{"formula": "Ra₂CuCd", "sg": "Cmcm, no. 63", "xc": "DFT (r2SCAN)", "net spin moment [μB per atom]": 0.00}